Calculated properties

Q: What does PBE0-D3(BJ)//ωB97X-D3(BJ) give for the gas-phase dissociative ionization e⁻ + Ru(OMe)2 → Ru(OMe) + OCH3⁺ (rearranged) + 2 e⁻ (remark: not checked against measurements)?
A: The minimum energy thermochemically required for the reaction at 0 K is 10.74 eV.

Task: estimate the RPBE ΔSCF on r2SCAN+rVV10 geometries result for a Cl atom (in Cl2Si; bonded to Si; one of 2 alike) of reacted SiHCl3 (split into Cl2Si (on Co and Si), H (on Si) and Cl (on Co and Si)) on Si-terminated bare CoSi$_2$(111) surface (outermost trilayer Si-Co-Si) (surface coverage 0.91 nm⁻²) (remark: its lab check passed, but had no case like this; other products may be lower).
Answer: Cl 2p3/2 core-electron binding energy (CEBE) from E$_F$ on a scale anchored to one measured line 199.15 eV

Task: estimate the PBEsol ΔSCF on r2SCAN geometries result for the N-Sn pair (N$_{\mathrm{Si}}$–Sn$_{\mathrm{Si}}$) in Si (charge -1, atom: N with 3 Si at 1.83 to 1.84 Å, part of the defect) (remark: such values missed their lab check; one k-point can split like atoms by about 0.3 eV).
Answer: N 1s core-level binding energy shift relative to substitutional N on the Si site in charge state -1 -0.08 eV

Q: What does LDA give for (Gd, F) co-doped rutile TiO$_2$ with 1 Gd replacing Ti and 1 F replacing O in 8 formula units (lowest-energy configuration found, relaxed to zero stress, space group P1, parent rutile axes with a ≤ b) (remark: the same calculation in PBEsol on the r2SCAN+rVV10 structure missed its lab check)?
A: The high-frequency dielectric constant along a is 6.24, the bb component of the electronic dielectric tensor is 6.23 and the high-frequency dielectric constant along c is 7.06.